First-principles data

[DFT-r2SCAN] intermetallic Fe5Ir3 in No. 123: formation enthalpy = -0.14 eV per atom